DFT results

orthorhombic Mg3In2Ge3 (space group Immm), on the lattice of Mg3In2Sn3; r2SCAN (remark: doubtful: a control may not isolate what it is meant to, or may not be quite as described); density of states within about 0.2 eV of the Fermi energy: 0.467 states/eV per atom
tetragonal Ti2MnFePd2Al2 (space group P-4m2); MACE-MPA-0 (machine-learned potential); stiffness matrix element C44: 81.95 GPa; ν_VRH: 0.304; longitudinal wave speed c_L in a polycrystal: 5.506 km s⁻¹; transverse acoustic velocity v_T in polycrystalline form: 2.921 km s⁻¹; θ_D from the mean sound velocity: 404.8 K
monoclinic YScTaNbO8 (space group P2), +1% uniaxial strain along [100]; MACE-MPA-0 (machine-learned potential); cell volume per atom: 12.7 Å³/atom
tetragonal Cu8Ga (space group I4/mmm); GFN1-xTB (tight binding) (remark: without LO-TO splitting); highest Γ-point phonon frequency: 147 cm-1
monoclinic Hf2WS2Se4 (space group Cm); rev-vdW-DF2; formation energy: -1.06 eV atom⁻¹
Sr2SnS3 (space group C2/c); B3LYP (remark: doubtful: it includes the strain energy of another functional's geometry); total energy with respect to the Immm-ordered phase: -1.356 meV/atom
tetragonal RaCrS2 (space group P4/nmm), spins ferromagnetic; LDA; magnetic moment: 0.99 μ_B/atom
monoclinic Pt6Mn5Al (space group C2/m); r2SCAN (remark: not the ground state); formation energy: -0.60 eV atom⁻¹
orthorhombic Sc7Ni2Te2 (space group Imm2), -3% uniaxial strain along [100]; LDA; density of states within about 0.4 eV of the Fermi energy: 0.937 states/eV per atom
trigonal In4NAs3 (space group P3m1); HSE06; cell volume per atom: 25.0 Å³/atom
ZrPt2Se6 (space group C2/m), -2.4% biaxial strain in the (001) plane; r2SCAN; computed E_g (direct): 0.852 eV
tetragonal ordered PbSe0.5S0.5 (space group P4/mmm), +1.5% biaxial strain in the (001) plane; LDA; cell volume per atom: 26.9 Å³/atom
tetragonal TiTaNiCu2 (space group P4/nmm), -2.4% biaxial strain in the (110) plane; PET-OMat-S (machine-learned potential); cell volume per atom: 13.5 Å³/atom
Ta4RhAl (space group I422); PBEsol; crystallographic density D_x: 14.12 g/cm³; avg. NN distance r_NN: 2.634 Å; unit-cell edge length a: 6.351 Å; lattice constant c: 4.978 Å; ⟨d⟩ from the Al site to its 10 NNs: 2.663 Å
trigonal Co2Al3 (space group P-3m1); r2SCAN; crystallographic density D_x: 4.959 g/cm³; avg. NN distance r_NN: 2.402 Å; unit-cell edge length a: 3.987 Å; lattice constant c: 4.835 Å; avg. 1NN shell distance (Al site): 2.594 Å
trigonal TiN2O6F2 (space group P-3m1); rev-vdW-DF2; cell volume per atom: 10.9 Å³/atom